DFT results

We ran transition-state theory on HSE06-D3(BJ)//r2SCAN+rVV10 on tetrakis(dimethylamido)hafnium adsorbed on a full inhibitor layer of trimethoxy(propyl)silane (bound by Si(nPr)(OMe)3 + H* → SiC5H13O2* + CH4O; 2.5 per nm²) on amorphous HfO2 surface with an OH density of 6.7 nm⁻² (1.19 nm² cell, gas at 10 Pa) (remark: not checked against measurements; one patch of a glass that a learned potential made; with estimated vibrations) and found that its log10(equilibrium coverage) of the molecularly adsorbed species at 250 °C, as a fraction of sites and with reactions neglected is -9.4.
We ran r2SCAN+rVV10 on HNEtMe adsorbed on bare Rh(111) (coverage 1.01 per nm², intact) (remark: this method missed its lab check) and found that its adsorption energy E_ads (negative = exothermic) is -1.65 eV.
We ran transition-state theory on r2SCAN+rVV10 on the reaction [C4H9S]* + HfCp(NMe2)3 → NMe2* + [C4H9S]Hf(C5H5)(NMe2)2 (HfCp(NMe2)3 = (cyclopentadienyl)tris(dimethylamido)hafnium) at a full inhibitor layer of butanethiol (bound by BuSH → C4H9S* + ½ H2; 6.1 per nm²) on Cu(111) (clean surface) (1.48 nm² cell, gas at 10 Pa) (remark: not checked against measurements; a structure isn't fully relaxed; a surface atom is drawn up, over an unknown barrier; an inhibitor lifts off the surface, over an unknown barrier; from a constrained structure, not a true saddle; with estimated vibrations) and found that its log10(A / s⁻¹) for the reaction from the adsorbed state at 250 °C is 12.7 and its log10 k_fwd (k_fwd in s⁻¹, adsorbed reactant) at 250 °C is -22.5.
When a shorted BaTiO3 FeCAP (P4mm phase, (001) orientation) with RuO2-terminated SrRuO3(001) on both sides (17 cation planes thick, ending in BaO, at -3% biaxial strain, cubic perovskite SrRuO3 strained to fit the film, abrupt single-domain model) is calculated with PBEsol with a finer k-mesh on r2SCAN+rVV10 geometries (remark: the same calculation in r2SCAN+rVV10 missed its lab check; sensitive to the k-mesh; sensitive to spin; carriers spilled into the film in r2SCAN+rVV10, so barriers and fields reflect a pinned band edge, not the interface; includes any change in the interface's bonding), the Φn(P away from electrode) − Φn(P toward electrode) is 1.16 eV.
When the gas-phase reaction MoCl4(NCMe)2 + SiH4 → MoHCl3(NCMe)2 + SiH3Cl (NCMe: acetonitrile) is calculated with r2SCAN-D4//PBE0-D3(BJ) (remark: not checked against measurements), the 298 K reaction enthalpy is 35.3 kJ/mol.
When the O atom (of those within 4 Å) whose 1s level changes most at interstitial H (charge -1) in melt-quenched amorphous InGaZnO4 (quench rate 270 K/ps) is calculated with r2SCAN ΔSCF (remark: not checked against measurements; a learned potential made the glass; without the cell's charged background, about 0.2 eV higher per unit of positive charge; some sites aren't minima in HSE06; some sites include a lasting rearrangement of the glass; most sites probably have a lower form), the average O 1s binding energy shift of the 4 O atoms coordinated by 1 In, 1 Ga and 1 Zn, with respect to the O average in the defect-free film is -0.17 eV and the average O 1s binding energy shift of the 4 O atoms coordinated by 1 In, 1 Ga and 2 Zn, with respect to the O average in the defect-free film is -0.32 eV.
When the etch step (*Si)2SiCl2 + HCl(g) → (*Si)SiCl3 + *SiH (HCl breaking the Si-Si back bond; once the site has reacted with 1 HCl) on Si(111), with one Cl on each top Si atom (1.15 nm² cell) is calculated with r2SCAN+rVV10 (remark: this method missed its lab check on barriers; includes the strain of a crowded layer), the Ea from the adsorbed state is 2.73 eV, the ΔETS (relative to the separated reactants) is 2.57 eV, the reverse reaction barrier is 2.46 eV and the effective barrier, defined as the largest rise from any state to a later state is 2.73 eV.
When a C atom (bonded to H and 2 O, and to O of the surface) of intact adsorbed HCOOH on hydroxylated monoclinic ZrO2(-111) surface (4.5 bridging OH/nm²) (coverage 0.75 per nm²) is calculated with r2SCAN+rVV10 (remark: at best metastable, as a reacted form is lower; a bond of the surface opens), the length of the C–H bond is 1.10 Å, the length of the shortest carbon–oxygen bond is 1.34 Å, the longest C–O bond length is 1.42 Å, the C–O(surf) bond length is 1.44 Å and the vertical distance above the highest heavy atom of the adsorbate-free surface is 0.5 Å.
When the reactant complex of the gas-phase reaction CoCp(CO) + B(OH)(OSiH3)2 → CoH(OB(OSiH3)2)Cp(CO) (triplet; second reactant: a molecular model of boron's hydroxyl; surface modeled: silica) is calculated with PW6B95-D3(BJ)//ωB97X-D3(BJ) (remark: not checked against measurements), the H(298 K) − ΣH(free reactants, 298 K) is -42.8 kJ/mol.
We ran ωB97X-D3(BJ) on gaseous Co(tmeda)⁻ (triplet, in loosely held pieces, anion of: (tetramethylethylenediamine)cobalt) and found that its Hirshfeld charge on Co is -0.81 e and its Hirshfeld atomic spin population of cobalt is 2.01.
We ran r2SCAN on C adatom on hcp Ru(11-20), one per simulation cell (80 Å² surface cell) (remark: not checked against measurements) and found that its k∥-conserving fraction of electron reflection is 0.75 and its R_inter (fraction of electrons reflected into another band) is 0.48.
When NaCl-type ZnO with 25% Na and 25% Ga substitution on the cation sublattice (stress-free, one quasi-random Zn24Na12Ga12O48 cell) is calculated with r2SCAN+rVV10, the effective coordination number of Zn is 5.5, the average bond distance of Zn to its bonded neighbors is 2.117 Å, the effective coordination number of Ga is 5.6, the average bond distance of Ga to its bonded neighbors is 2.006 Å, the effective coordination number of Na is 5.9 and the average bond distance of Na to its bonded neighbors is 2.274 Å.
We ran r2SCAN on a single water molecule incorporated molecularly or as two hydroxyl groups in amorphous indium gallium zinc oxide (In:Ga:Zn = 5:1:3) (charge 0, as two hydroxyls, with O bonded to In at 2.09 Å, In at 2.21 Å, and O bonded to Zn at 2.06 Å, In at 2.16 Å, In at 2.45 Å) (remark: a learned potential made the glass) and found that its highest harmonic frequency from a partial Hessian of the defect atoms only is 3673 cm⁻¹ and its average net Bader charge on that O is -1.27 e.
We ran r2SCAN on a W atom (bonded to 2 O at 2.00 to 2.29 Å and 7 W at 2.65 to 3.10 Å; in the electrode's outer plane that the polarization points towards) in a stack of orthorhombic Hf0.5Zr0.5O2 between W(001) electrodes with 6.0 more O per nm² (remark: one small model of the interface; the stack has a lower, rebuilt form) and found that its q_Bader(W) in the ground state is 0.57 e.
When Be at the Al position (Be_Al) in normal spinel magnesium aluminum oxide (with the pure elements as reservoirs) is calculated with HSE06 (remark: a lower state may be missing; not checked against measurements), the defect formation enthalpy with the Fermi energy at midgap is 3.19 eV, the most stable charge state with the Fermi level at midgap is -1 e, the defect formation energy of the +1 charge state for EF at the valence band edge is 4.37 eV, the defect formation energy of the 0 charge state for EF at the valence band edge is 5.36 eV and the defect formation energy of the -1 charge state for EF at the valence band edge is 6.78 eV.
We ran r2SCAN on an O atom (neighbours Ga at 1.85 Å (which has 4 O), Zn at 2.01 Å (4 O), Zn at 2.04 Å (3 O), Zn at 2.29 Å (4 O); 3.11 Å from the defect) at an O vacancy (charge 0; the missing O was bonded to 1 In and 2 Zn; nearest metals Zn at 1.6 Å, Zn at 1.7 Å, In at 1.9 Å, Zn at 3.0 Å and Zn at 3.0 Å) in a-InGaZnO (In:Ga:Zn = 1:3:6) (remark: not checked against measurements; a learned potential made the glass; with the core hole its sign may differ) and found that its initial-state ΔBE(O 1s) vs. the O mean in the defect-free film is 0.02 eV and its initial-state oxygen 1s core-electron binding energy minus that of the same atom without the defect is 0.37 eV.
When wurtzite-structure Al0.67Sc0.33N with 8.33% of its cation sites occupied by Lu (stress-free, one quasi-random Al28Sc16Lu4N48 cell) is calculated with LDA (remark: the same calculation in r2SCAN+rVV10 missed its lab check), the in-plane optical dielectric constant (perpendicular to c) is 5.61 and the εzz^∞ (z ∥ c) is 5.90.
We ran PBEsol on Sc at the Ni position (Sc_Ni) in fluorite-type nickel disilicide (remark: not checked against measurements) and found that its Ω_rel is 19.8 Å³, its rate of change of formation energy with (001) in-plane biaxial tensile strain is -113 meV/% and its dE_f/dε (uniaxial stress ∥ [100], tensile ε > 0) is -33 meV/%.
When the Br-loss channel forming SnFBr⁻ in DEA to gaseous SnFBr2 is calculated with r2SCAN-D4//ωB97X-D3(BJ) (remark: not checked against measurements), the thermodynamic energy threshold E_thr at 0 K is 0.01 eV.
When Pca2_1 HfO2:(Al,Ge) with 12.5% Al and 6.25% Ge on the cation sublattice and 3.12% charge-compensating V_O on the O sublattice (stress-free, one quasi-random Hf26Al4Ge2O62 cell) is calculated with r2SCAN+rVV10 (remark: the polar phase is strongly distorted), the effective coordination number of O is 3.0 and the average bond distance of O to its bonded neighbors is 2.056 Å.
We ran r2SCAN on a Na interstitial defect (Na_i) in hexagonal lanthanum(III) oxide (remark: a lower state may be missing) and found that its N_unpaired (q = +1) is 0.0 and its N_unpaired (q = 0) is 1.
We ran HSE06 on Bi at the Si position (Bi_Si) in low quartz (silicon dioxide) (net spin 1 μB at charge 0 and 0 μB at charge -1) (remark: such energies were too low in their lab check) and found that its vertical optical emission energy, conduction band to defect, charge 0 before capture is 3.21 eV, its vertical photoionisation energy for electron release from charge state -1 is 5.91 eV, its vertical emission energy for radiative hole capture at charge state -1 is 1.91 eV and its vertical hole photoionization energy of the defect in charge state 0 is 4.62 eV.
When the gas-phase reaction SiCl3(CH2CH2CH3) + Si(O)(OSiH3)3 → SiCl3(CHCH2CH3) + Si(OH)(OSiH3)3 (second reactant: a molecular model of a non-bridging oxygen, which is an Si-O radical; surface modeled: silica) is calculated with transition-state theory with Eckart tunneling on PW6B95-D3(BJ)//ωB97X-D3(BJ) (remark: not checked against measurements; overstated, as the saddle lies below the reactants), the log10 of the high-pressure-limit rate constant (cm³ molecule⁻¹ s⁻¹) at 100 °C is -13.2, the log10 of the high-pressure-limit rate constant (cm³ molecule⁻¹ s⁻¹) at 200 °C is -14.1, the log10 of the high-pressure-limit rate constant (cm³ molecule⁻¹ s⁻¹) at 300 °C is -14.6 and the log10 of the high-pressure-limit rate constant (cm³ molecule⁻¹ s⁻¹) at 400 °C is -15.0.
We ran r2SCAN on amorphous indium gallium magnesium oxide with In:Ga:Mg = 1:1:1 (remark: a learned potential made the glass; not checked against measurements) and found that its mean In Bader charge is 1.92 e, its mean Ga Bader charge is 1.93 e, its mean Mg Bader charge is 1.75 e and its mean O Bader charge is -1.40 e.